Calculations on In3HgSr2 (Cm, no. 8) with r2SCAN yield a density ρ of 6.81 g/cc, a ΔE vs. competing phases of 17 meV atom⁻¹, a cohesion energy of 2.47 eV per atom and a N(EF) of 0.33 per eV per atom. With the study of adsorption in the RPA (on RPBE's orbitals and r²SCAN's structures), we obtain for the (11-20) surface of Ba2CaO3 (P-3m1) (sites: 1) a hydrogen adsorption energy in the random phase approximation of -0.30 eV. With r2SCAN, we obtain for antifluorite Mg2C a formation energy of 0.15 eV per atom. With r2SCAN, we obtain for BiSmO4 (C2/c, no. 15) an electronic contribution to the dielectric constant of 5.30, a min ω_opt(Γ) of 95 cm^-1 and a maximum phonon frequency ω_max at Γ (with NAC) of 645 cm^-1. Calculations on In7MnCd8Cs8F48 (P-1, no. 2) with r2SCAN yield a density ρ of 4.83 g/cc, a ΔE vs. competing phases of 5 meV atom⁻¹ and a cohesion energy of 3.85 eV per atom. Calculations on Nb2ZrC3 (P-3m1, no. 164) with r2SCAN yield a density ρ of 7.34 g/cc, a ΔE vs. competing phases of 6 meV atom⁻¹, a cohesion energy of 7.68 eV per atom and a N(EF) of 0.28 per eV per atom. Calculations on Ga2Ca3O6 (Pmc2_1, no. 26) with HSE06 yield a calculated direct band gap of 4.23 eV. With HSE06, we obtain for Cs6SeI4 (R-3c, no. 167) a calculated direct band gap of 2.77 eV. Calculations on YNi4P2 (P42/mnm) with r2SCAN yield a density ρ of 7.18 g/cc, a ΔE vs. competing phases of 9 meV atom⁻¹, a cohesion energy of 5.06 eV per atom and a N(EF) of 0.72 per eV per atom. With the study of a defect (r²SCAN, against HSE06's band edges), we obtain for the F_{i} defect in Hg2Ge2AsP3 (C2, no. 5) a defect formation energy (DFE) with EF at the center of the band gap, under defect-favoring growth conditions of 1.40 eV and a midgap interstitial formation energy E_form relative to the elemental phase of -1.95 eV. With r²SCAN+rVV10, we obtain for the (001) surface of Bi4Ba8O3 (I4/mmm, no. 139) a surface energy σ of 0.33 J m⁻². With r2SCAN, we obtain for NbScSi (Pnma, no. 62) (remark: the magnetic order is undecided) a maximum atomic magnetic moment μ_max of 0.18 Bohr magnetons, a magnetization of 0.12 T, a magnitude of the spin polarization at the Fermi level of 16 % and an energetic preference for ferromagnetism over the lowest-lying alternative ordering of 0.0 meV per magnetic atom. Calculations on Sn2O3 (R-3) with optB86b-vdW yield an area-normalized exfoliation energy of 15.3 meV Å⁻². With r²SCAN+rVV10, we obtain for the (130) surface of ZnCd2S3 (Imm2, no. 44) a surface energy σ of 0.77 J m⁻². Calculations on the (001) surface of TcNb3In4Bi8O28 (P1, no. 1) with r2SCAN (remark: may be polar) yield a surface energy σ of 0.94 J m⁻². With r2SCAN, we obtain for W2DyNaO8 (I-4, no. 82) an electronic contribution to the dielectric constant from r2SCAN of 3.78. With r²SCAN+rVV10, we obtain for the (10-10) surface of LaVGe3 (P63/mmc) a surface energy σ of 1.41 J m⁻². With r2SCAN, we obtain for CuAg2NaTe2 (R3m, no. 160) a B0 of 35 GPa. Calculations on TiIn (P4/mmm) with r2SCAN yield a density ρ of 6.98 g/cc, a ΔE vs. competing phases of -25 meV atom⁻¹, a cohesion energy of 3.80 eV per atom and a N(EF) of 0.38 per eV per atom. Calculations on Nb7Si8O32As (Fmm2, no. 42) with r2SCAN yield a formation energy of -2.71 eV per atom. Calculations on double perovskite RuNiNd2O6 with r2SCAN yield a modulus of rigidity (G) of 68 GPa and a Young's modulus of elasticity of 182 GPa. Calculations on alpha-SrSiO3 (C2/c) with HSEsol yield a formation energy of -3.21 eV per atom. When it is measured, the formation enthalpy is -371.2 kcal/mol (single crystal, 298 K). With r2SCAN, we obtain for InGd2Ge2 (P4/mbm, no. 127) a modulus of rigidity (G) of 38 GPa and a Young's modulus of elasticity of 96 GPa. Calculations on a neutral Ag vacancy in CsAgTe2 (C2/m) (Ag-rich) with r2SCAN yield a formation enthalpy of 0.45 eV. Calculations on TiHg7Ag16Si8O32 (P1, no. 1) with HSE06 yield a calculated direct band gap of 1.63 eV. With HSE06+D3, we obtain for GeSe2 (P4_2/nmc, no. 137) a magnetic moment of 0.00 Bohr magnetons per atom. Calculations on ZrCo2Si Heusler alloy with r2SCAN yield a volume per atom of 13.2 Å^3/atom. Calculations on AlKTe2 (I4/mcm, no. 140) with r²SCAN+rVV10 yield a B0 of 24 GPa. Calculations on Hg3MgTe4 (I-42m, no. 121) with r²SCAN+rVV10 yield a density ρ of 6.86 g/cc, a ΔE vs. competing phases of 13 meV atom⁻¹ and a cohesion energy of 2.12 eV per atom. With r²SCAN+rVV10, we obtain for the (010) surface of ZnMg2S3 (Cc, no. 9) (atoms: as cut, against: GaAs) a semilocal IP of 5.83 eV and an EA (semi-local DFT) of 2.24 eV. Calculations on Ni2PbF9 (P321, no. 150) with r2SCAN yield a B0 of 33 GPa. With r²SCAN+rVV10, we obtain for TaNiTe2 (Pmna) an area-normalized exfoliation energy of 23.9 meV Å⁻² and an E_exf (no vdW term) of 6.21 meV Å⁻².